Computed values

## WS2, sheet, two layers, turned 180°, S over W
HSE06@PBE results
electron affinity: 3.60 eV